Computed values

| formula | space group | functional | 5d-projected electron count per Ir site in the occupied bands | band center ε_5d − EF of occupied Ir states [eV] | 3d-projected electron count per Zn site in the occupied bands | band center ε_3d − EF of occupied Zn states [eV] |
|---|---|---|---|---|---|---|
| Sr2Ir2Zn | Immm, #71 | r2SCAN meta-GGA | 8.5 | -2.39 | 10 | -7.31 |